First-principles data

Q: What does a dielectric-dependent hybrid with spin–orbit coupling give for BaZr0.25Sn0.75O3/PbHf0.75Sn0.25O3 on BaZr0.25Sn0.75O3(001) (remark: this method failed a lab check: barrier for electrons)?
A: The band offset CBM(second layer) − CBM(first layer) is -0.329 eV.

Q: What does a dielectric-dependent hybrid with spin–orbit coupling give for the BaTiO3/SrSn0.5Ti0.5O3 interface, pseudomorphic on SrSn0.5Ti0.5O3(001) (remark: this method failed a lab check: barrier for electrons)?
A: The band offset CBM(second layer) − CBM(first layer) is 1.445 eV.

Q: What does HSE06 with spin–orbit coupling give for Hg0.1875Mg0.8125Se0.9375Te0.0625/CdS0.5Te0.5 on GaSb(110)?
A: The band offset CBM(second layer) − CBM(first layer) is -0.178 eV, the band offset VBM(first layer) − VBM(second layer) is -0.606 eV, the calculated Eg(first layer) is 2.126 eV and the calculated Eg(second layer) is 1.342 eV.

Q: What does HSE06 with spin–orbit coupling give for the AlAs/In0.25Al0.75As interface, pseudomorphic on AlP0.625Sb0.375(001)?
A: The band offset CBM(second layer) − CBM(first layer) is 0.169 eV, the band offset VBM(first layer) − VBM(second layer) is -0.163 eV, the calculated Eg(first layer) is 1.901 eV and the calculated Eg(second layer) is 1.908 eV.